Q: What does PBEsol+D3(BJ) give for KLi2AuO2 (I4mm) (remark: doubtful)?
A: The reciprocal of the direction-averaged inverse hole effective mass is 1.839 m_e.

Task: estimate the HSE06@PBE result for Al4As3Sb (Cm).
Answer: computed electronic band gap 1.64 eV

Task: estimate the PBE result for NbSSe (R3m) (using the MoSSe cell parameters).
Answer: density of states at the Fermi energy 0.902 states/eV per atom and mean carrier speed at the Fermi energy 2.549 10⁵ m/s

Q: What does PBE give for Ag2CoSnO4 (C2/m) (alternating spin-up and spin-down (001) planes)?
A: The largest local magnetic moment (spin contribution) is 2.494 μB and the E − E(FM start) is -12.19 meV per Co atom.

Task: estimate the PBE0@PBE result for In4Se3S (P3m1) (-1.2% biaxial strain in the (0001) plane).
Answer: computed electronic band gap 1.91 eV

Task: estimate the PBE result for TaNb5C2N4 (C2/m) ((010) in-plane biaxial strain of +0.8%).
Answer: N(E) within ~0.4 eV of EF 0.382 states/eV per atom, energy difference ΔE with respect to the unstrained lattice 2.306 meV per atom and average in-plane stress (tensile positive) 4.273 GPa

Task: estimate the rSCAN result for SrCaZr2O6 (Fm-3m) (remark: doubtful).
Answer: reciprocal of the direction-averaged inverse hole effective mass 1.282 m_e

Q: What does PBE give for MnCoNi6 (Pmm2) (uniaxially strained by +4.5% along [001], zero transverse strain)?
A: The nearest-neighbor distance averaged over all atoms is 2.479 angstrom, the shortest bond length from Ni to its first coordination sphere is 2.440 angstrom and the first-shell Ni bond distance (max.) is 2.682 angstrom.

Task: estimate the SevenNet-l3i5 (machine-learned potential) result for K2NiO2 (I4/mmm) (-1.2% biaxial strain in the (001) plane) (remark: without LO-TO splitting).
Answer: maximum zone-center phonon frequency (no LO-TO splitting) 840 cm⁻¹

Q: What does MACE-MPA-0 (machine-learned potential) give for zinc-blende gallium phosphide (F-43m) ((001) in-plane biaxial strain of +1.2%)?
A: The energy difference ΔE with respect to the unstrained lattice is 2.237 meV per atom and the average in-plane stress (tensile positive) is 1.423 GPa.

Task: estimate the PBE+D3(BJ) result for YBiTe3 (R3m) ((0001) in-plane biaxial strain of +1.6%).
Answer: lattice strain Δd/d0 of the (0001) planes -1.307 %

Q: What does PBEsol give for RbNaH2O2 (Pm) (-1% uniaxial strain along [001])?
A: The lattice constant a is 4.217 angstrom, the cell length b is 4.014 angstrom, the c-axis lattice parameter is 5.855 angstrom, the theoretical density is 2.533 g cm⁻³, the nearest-neighbor distance averaged over all atoms is 1.480 angstrom and the shortest bond length from Rb to its first coordination sphere is 2.790 angstrom.